First-principles data

Compound  Case  Functional  Remark  E_t − E_v (+1/-1), Si [eV]
interstitial H near the interface of SiO2 on Si(001) (model 3)  8.3 Å into the Si from interface 1, bonded to 2 Si at charge +1, bonded to 1 Si at charge -1  HISS  one site in one model; the same calculation in HSE06 missed its lab check  1.04